Computed values

formula & space group & case & method & remark & result \\
\hline
an adlayer of acac on Ir(100) & - & 1.86 nm² cell, acac: acetylacetonate & rev-vdW-DF2 & - & WF at 2.1 per nm² 4.24 eV; mean net charge per adsorbate from Bader analysis, coverage 2.1 per nm² -0.70 e; WF at 2.7 per nm² 3.90 eV; mean net charge per adsorbate from Bader analysis, coverage 2.7 per nm² -0.69 e; WF at 3.2 per nm² 3.55 eV; mean net charge per adsorbate from Bader analysis, coverage 3.2 per nm² -0.75 e \\
Si$_{0.25}$Ge$_{0.75}$(001)(2×1) with chemisorbed H on all spectator sites & - & band of the wag of BH2 bonded to two Si (one mode per cell) at the reacting site after the step B2H6(g) → BH3* + BH3(g) (at the two atoms of one dimer (bare Si and bare Si)), 2.5 nm² per periodic cell & r²SCAN+rVV10 & the product may have lower forms & vibrational frequency in the harmonic approximation 759 cm-1 \\
SiH(CH$_{3}$)$_{3}$* → SiH(CH$_{3}$)$_{2}$* + CH$_{3}$* elementary step on molybdenum (110) with 2.3 acac ligands per square nanometre & - & 1.75 nm² cell, acac: acetylacetonate & r²SCAN+rVV10//rev-vdW-DF2 & the same calculation in rev-vdW-DF2 missed its lab check on clean surfaces' barriers; the layer has a lower arrangement that the search missed; only an estimate, as no saddle converged; the clean surface's cell may differ in width; further bonds break past the saddle & transition-state destabilisation relative to the clean surface, both energies referenced to the gas (positive = less stable) 0.49 eV \\
otherwise clean GaN(10-10) & - & reaction NH3(g) + CH3* → NH2* + CH4(g) (exchange with a surface group; the molecule's H atom bonds to the surface group's C atom, and the rest of the molecule stays on the surface) at a surface Ga atom, a neighbouring N bears H, 1.32 nm² cell & r²SCAN+rVV10 & not checked against measurements & binding energy before reaction (negative if bound) -1.69 eV; ΔE$_{rxn}$ from the separated reactants to the separated products -0.45 eV; reaction energy from separated reactants to adsorbed products, before desorption -0.75 eV; desorption energy of the gaseous product 0.30 eV \\
beta-Ga2O3 & C2/m & Be on Ga's site next to Hf on Ga's site, charge 0, at a 6-fold site of Ga and a 4-fold site of Ga, C1 symmetry & r2SCAN & - & average distance between the defect Be atom and 2 neighboring O atoms 1.650 Å; net integrated spin magnetization 0 Bohr magnetons \\
HfZrO$_{4}$ & P2$_{1}$ & Rh-for-Hf substitution, ordered phase of the alloy & r²SCAN with HSE06 band edges & less sure for a partly filled d or f shell; an unsure finite-size correction; the host's gap may be too narrow & (3-/5-) defect level above the top of the valence band 4.66 eV; (3-/5-) defect level below the bottom of the conduction band 1.05 eV \\
A-La$_{2}$O$_{3}$ & - & complex formed by a Hf-for-La substitution and an O vacancy defect, charge 0, spin 1/2, on the O site with 4 La at a mean 2.39 Å, about Cs symmetry, nucleus: La with 6 O at 2.34 to 2.76 Å, 3.86 Å from the atom with the most spin & HSE06 & this charge is never the stable one & ∫(ρ↑ − ρ↓) dV over the atom's Voronoi cell 0.109 electrons; s-projected spin magnetization within the atom's PAW sphere 0.002 electrons; spin-up minus spin-down p occupation in the atom's PAW sphere 0.007 electrons; atomic d spin population ρ$_{d}$ (PAW sphere) 0.037 electrons; f-orbital spin population in the atom's PAW sphere 0.004 electrons \\
amorphous oxide with a metal composition of In:Ga:Zn = 2:1:3 & - & O atom (bonded to 2 In and 2 Zn; 2.18 Å from the defect) at interstitial H (charge -1; as a hydroxyl; nearest metals Zn at 2.5 Å, In at 2.5 Å, Zn at 2.5 Å, Zn at 2.6 Å and In at 2.7 Å) & LAK on r²SCAN geometries & such values missed their lab check; a learned potential made the glass; it may ionize in a larger cell; metals trap two of the electrons, and in HSE06 such forms are almost never as stable as charge +1 & ¹⁷O quadrupole coupling constant (C_Q) 1.49 MHz \\
NbSi$_{2}$ & P6$_{2}$22 & B bound to the Nb vacancy, B coordinated by 4 Si, vacancy formation energy included, B from B$_{2}$H$_{6}$ releasing H$_{2}$, removed Nb referenced to elemental Nb & r2SCAN & not checked against measurements & solution energy E$_{sol}$ excluding zero-point energy 4.43 eV; ZPE-corrected solution energy 4.10 eV \\
Ti(HCl)Cp(NH)Cl2 adsorbed on N/Ti-terminated TiN(100) & - & - & rev-vdW-DF2 & a bond is so stretched that an adsorbate may be little more than its pieces; some starts fell apart, so it may be short-lived & d$_{min}$(Ti–N), adsorbate Ti to surface N 1.98 Å; shortest bond from adsorbate Ti to surface Ti 2.81 Å; d$_{min}$(C–Ti), adsorbate C to surface Ti 2.42 Å; d$_{min}$(Cl–Ti), adsorbate Cl to surface Ti 2.49 Å; d$_{min}$(N–Ti), adsorbate N to surface Ti 2.02 Å; r$_{max}$(C–C), adsorbate-internal bonds 1.47 Å \\
rock salt MgO & - & N-for-O substitution, charge +4, Cs symmetry, local vibrational mode: the 2nd highest of 4, an asymmetric O-N-O stretch & r2SCAN & - & kinetic energy distribution (KED) fraction for the N atom in the defect 0.50; fraction of the mode's kinetic energy on an O atom 1.39 Å from the defect's N (larger fraction of 2 such atoms) 0.18; KE(O)/KE(mode) for O at 1.39 Å from defect N (lower ratio of 2 such atoms) 0.18; angle of the mode eigenvector to a ⟨110⟩ axis at the defect's nitrogen atom 0 degrees \\
monoclinic HfO$_{2}$ & P2$_{1}$/c & Tc-for-Hf substitution, charge +1, spin 1, about C1 symmetry, nucleus: O with 1 Tc at 2.08 Å and 3 Hf at 2.19 to 2.29 Å, 2.08 Å from the atom with the most spin & r²SCAN on HSE06 geometries & in a test radical the isotropic part was over 25% off the all-electron value & ¹⁷O A$_{iso}$ -4.79 MHz; ¹⁷O anisotropic HFCC A$_{aniso}$ (A∥ = A$_{iso}$ + 2A_aniso) 3.14 MHz \\
amorphous Ga-Zn-O with Ga:Zn = 2:1 & - & Ga atom (bonded to 5 O; 2.45 Å from the defect) at interstitial H (charge +1; as a hydroxyl; nearest metals Zn at 2.4 Å, Ga at 2.4 Å, Ga at 2.6 Å, Zn at 2.6 Å and Ga at 2.8 Å) & r2SCAN & such values missed their lab check; a learned potential made the glass; includes a lasting rearrangement of the glass & quadrupole interaction constant C_Q of the ⁷¹Ga nucleus 5.8 MHz; quadrupole asymmetry parameter η 0.69 \\
(0001)-oriented β-Si$_{3}$N$_{4}$ with 6.0 NH$_{2}$ and 6.0 NH surface species per nm² & - & band of the bend of NH bonded to two Si (the higher in wavenumber of 2 such; 2 modes per cell) at the reacting site before the step N-H* + MoCl5 → N-MoCl4* + HCl, 1.5 nm² per periodic cell & rev-vdW-DF2 & not checked against measurements & IR band intensity per simulation cell (electric field along the surface normal) 25 km/mol \\
Ag solute atom in the Σ7 (321)/[$\bar{1}$11] symmetric tilt GB in face-centred cubic Rh & - & solute concentration at the boundary of 1 atom/0.81 nm² & r2SCAN & this method missed its lab check & E$_{seg}$ at the most favorable segregation site, relative to a substitutional site in bulk Rh (negative if bound) -0.30 eV \\
H$_{3}$PO$_{4}$-mediated hydrolytic Ge–Ge scission of GeH(GeH$_{3}$)(OH)-GeH$_{3}$, a cluster model for germanium, in water & - & extra explicit H2O: 3, etchant: 1 mol/L, pathway: direct, no adduct & LC-ωPBE-D3(BJ)/SMD//B3LYP-D4 & this method missed its lab check; ωB97M-V's barriers for Ge and SiGe are far above those from measured etch rates & Δ‡G at 25 °C (greatest increase from the reactants or any preceding local minimum) 160.7 kJ/mol; base-10 logarithm of the per-bond Eyring rate in s⁻¹ at 25 °C and an etchant concentration of 1 mol L⁻¹ -15.4 \\
solid Tm(C2H12B2N)3(thf) (C2H12B2N has SMILES [BH3-][N+]([BH3-])(C)C) & - & P21/c molecular crystal with 4 formula units in the primitive unit cell & rev-vdW-DF2 & this method missed its lab check on differences between like compounds; probably too high, as the crystal has no thermal expansion or disorder & molar entropy of sublimation at T = 298 K and p = 1 bar 247 J/(mol K) \\
Si(100)-(2×1):H,NH$_{2}$ (one of each per dimer, NH$_{2}$ at the same end of every dimer in a row) & - & band of the Si-N stretch of NH2 bonded to Hf and Si (one mode per cell) at the reacting site after the step N-H* + Hf(NEtMe)4 → N-Hf(NEtMe)3* + HNEtMe, 1.2 nm² per periodic cell & r²SCAN+rVV10 & the product may have lower forms & average bond length for the stretching mode 1.797 Å; interatomic force constant along the bond axis, from the Cartesian Hessian 14.3 eV/Å² \\
3C-SiC & F$\bar{4}$3m & Li-for-C substitution, q = +1, 2S = 2, relaxed to a structure like Li_i + adjacent vacancy & HSE06 & from a small supercell, whose images affect the defect strongly & d(Li–C) for the 2 closest C neighboring Li or its starting site 1.96 Å; lithium–carbon separation (3rd closest C atom neighbouring Li or its initial position) 1.97 Å; shortest Li–Si distance among the neighbors of Li and of its initial site 2.21 Å; d(Li–Si) for the 2nd–3rd closest Si neighboring Li or its starting site 2.25 Å; d(Li–Si) for the 4th–5th nearest Si atoms among those neighbouring Li or its original site 2.36 Å; distance r(Li–Si) to the 6th nearest Si (counting atoms neighbouring Li or its site before relaxation) 2.37 Å \\
amorphous SiO$_{2}$ slab carrying 4.1 F atoms per nm² of surface & - & etch step (*O)SiF3 + CH3F(g) → *OCH3 + SiF4(g) (CH3F breaking the last Si-O back bond; once the site has reacted with 2 HF), four-coordinate Si site, Si-F = 1.56/1.57/1.57 Å and Si-O = 1.60 Å in the initial state, 1.60 Å bond dissociates, 1.45 nm² periodic cell & r²SCAN+rVV10 & one patch of a glass that a learned potential made; one site of one small amorphous model; the surface is metastable, as it has a lower form; charges from the smooth valence density & net atomic charge of the reacting O in the TS from Bader analysis -1.52 e; net atomic charge of the reacting Si in the TS from Bader analysis 3.30 e; net atomic charge of the reacting C in the TS from Bader analysis 0.03 e; net atomic charge of the reacting F in the TS from Bader analysis -0.77 e \\
slab model of the monoclinic HfO$_{2}$ (001) surface (P21/c, free-standing, 6 cation layers) & - & 2×1 cell, bare, 2 Gd on Hf sites and 1 O vacancy per 53 Å² cell, dopants in the outermost cation layer & r²SCAN+rVV10 & not checked against measurements; includes a lasting rearrangement of the host & mean doping-induced bond-vector change in cation layer 1 from the dopant-side face 0.83 Å; mean doping-induced bond-vector change in cation layer 2 from the dopant-side face 0.22 Å; mean doping-induced bond-vector change in cation layer 3 from the dopant-side face 0.09 Å; mean doping-induced bond-vector change in cation layer 4 from the dopant-side face 0.05 Å; mean doping-induced bond-vector change in cation layer 5 from the dopant-side face 0.03 Å; mean doping-induced bond-vector change in cation layer 6 from the dopant-side face 0.02 Å \\
amorphous In-Ga-O with In:Ga = 1:1 & - & O atom (neighbours Ga at 1.83 Å (which has 4 O), Ga at 2.01 Å (6 O), In at 2.11 Å (5 O)), melt-quench model no. 5, without defects, 1 eV smearing, energy calibration from the experimental ZnO peak position & LAK with a full core hole on r²SCAN geometries & not checked against measurements; a learned potential made the glass & O K-edge absorption intensity at the top of peak 1 of 5 (as a cross section) 0.78 Mb; O K-edge absorption cross section at the 2nd of 5 peaks 0.82 Mb; O K-edge XAS peak height (absolute cross section, 3rd of 5 peaks) 0.87 Mb; oxygen K-edge X-ray absorption cross section at peak 4 of 5 0.69 Mb; oxygen K-edge X-ray absorption cross section at peak 5 of 5 0.52 Mb \\
Ti substituting for Si at the coincidence interface of Si-terminated CoSi2(111) with N-terminated WC-type TaN(0001) & - & one solute atom per 0.86 nm², matched at 7:12 surface cells, rotated by 10.9°, TaN strained by -2.2% and -2.2% & r2SCAN & this method missed its lab check; an idealized interface, with no sites tried inside the TaN; a lower structure may exist; the clean interface may be only metastable; the conductor would break within itself first; the fracture surfaces are metastable & Rice-Wang strengthening energy per solute atom (positive = strengthening, negative = embrittling), solute remaining on the CoSi$_{2}$ surface 1.82 eV; change in interfacial work of separation ΔW$_{sep}$ per area, solute on the CoSi$_{2}$ side after fracture 0.34 J m⁻² \\
bare monoclinic ZrO2(-111) & - & ordered monolayer of the thiol C11H24OS (R-SH → RS* + H*, R = 11-hydroxyundecyl, H* on a surface anion), 4.51 molecules per nm², 2 per cell & rev-vdW-DF2 & this kind of calculation missed its lab check; such changes were mostly too negative; protons moved, so the layer isn't quite the equation's product & work function change upon coating (vacuum level shift, no band bending) 0.05 eV \\
the aqueous oxidation of the Si-Si bond of Si(OH)-Si at a corner of a ten-atom cage cut from silicon and capped with H, as on a (111) face (a cluster model of silicon) by H2O2 with HF & - & 3 further explicit waters, etchant at 1 mol/L, its parts already together, multistep oxidation & ωB97M-V/SMD//B3LYP-D4 & this method missed its lab check; the change with temperature is unreliable & Δ‡G at 80 °C (greatest increase from the reactants or any preceding local minimum) 112.8 kJ/mol; log₁₀(k$_{TST}$/s⁻¹) per bond (80 °C, [preassociated etchant] = 1 M) -3.8 \\
ZnInGaO$_{4}$ & R3m & Gd-for-In substitution, ordered host, defect in charge state 0 & PBEsol & its small supercell probably lowers the symmetry & on-site force constant of Gd along the softest direction 9.1 eV/Å²; on-site force constant of Gd along the intermediate principal axis 17.4 eV/Å²; Gd self-force constant along the stiffest principal axis 17.4 eV/Å² \\
Hf–N bond cleavage in Hf(OH)$_{3}$-NHHf(OH)$_{3}$ (a cluster model of an oxidized hafnium nitride surface) by H$_{3}$PO$_{4}$ in aqueous solution & - & with 3 extra explicit water molecules and 1 M etchant, route where the new group first attaches to the metal & B3LYP-D4/C-PCM & this method missed its lab check; another path, with a much lower barrier, may be taken instead; rough, as its top isn't a saddle; the metal has fewer neighbors than in many solids, so may react far more easily than its film; the metal may hold too few waters; ωB97M-V's barriers on metals are below measured ones; forms with a further bridge, which can be much lower, were left out & Gibbs free energy rise ΔG (25 °C, between the two barrier-defining points of ωB97M-V) 61.8 kJ/mol \\
adsorbate-free Nb(110) & - & surface Nb atom (bonded to 10 Nb, and to Cl of the adsorbate; level with the adsorbate-free surface's top heavy atom; one of 7 alike) beside the adsorbed product of the step MoCl5 → MoCl4* + Cl*, adsorbed at an areal density of 0.81/nm² & PBEsol ΔSCF on r²SCAN+rVV10 geometries & its lab check passed, but had no case like this; the product may have lower forms & Nb 3d5/2 core-level binding energy relative to E$_{F}$ (calibrated against one experimental peak) 202.64 eV; Nb 3d5/2 core-level shift with respect to the substrate line 0.37 eV \\
reaction of Al(CH$_{3}$CH(CH$_{2}$)CH$_{3}$)3Cl* with RuCl(CO)$_{3}$* to give Al(CH$_{3}$CH(CH$_{2}$)CH$_{3}$)2Cl* and Ru(CH$_{3}$CH(CH$_{2}$)CH$_{3}$)Cl(CO)$_{3}$* on the Al/Ru-terminated (110) surface of RuAl & - & - & rev-vdW-DF2 & a much lower path may exist & Al-C bond length in the transition state (breaking bond) 2.44 Å; d(C–Ru) at the transition state for the incipient bond 2.54 Å; abs(ν$_{imag}$) at the TS, rigid slab 312 cm-1; Bader charge on the adsorbate in the transition state (net) -2.17 e; ΔZPE‡ (forward) 0.10 eV \\
the aqueous cleavage of the Si-N bond of SiF3-N(SiH3)2 (a cluster model of silicon nitride) by water & - & 2 further explicit waters, in pure water, an alternative to the lowest path found, associative path & LC-ωPBE-D3(BJ)/SMD//B3LYP-D4 & this method missed its lab check; ωB97M-V's Si-N barriers are far below those from measured etch rates & Δ‡G at 25 °C (greatest increase from the reactants or any preceding local minimum) 47.8 kJ/mol \\
Co atom dissolved interstitially in amorphous ZrSiO$_{4}$ & - & Fermi level in the centre of the gap & HSE06 on r²SCAN geometries & not checked against measurements; a learned potential made the glass & charge state with the lowest formation energy 2 e \\
the reaction dmap* → CH3CHCH2N(CH3)CH3* + O* on Al-terminated Ni2Al3(10-11) & - & dmap: 1-dimethylamino-2-propoxide & harmonic transition-state theory on rev-vdW-DF2 & this method missed its lab check on barriers & log10(k$_{f}$/s⁻¹) at 200 °C 1.2; log10(k$_{f}$/s⁻¹) at 300 °C 3.4; log10(k$_{f}$/s⁻¹) at 400 °C 4.9; log10 of the backward rate constant in site⁻¹ s⁻¹ at 300 °C and unit coverages -11.1 \\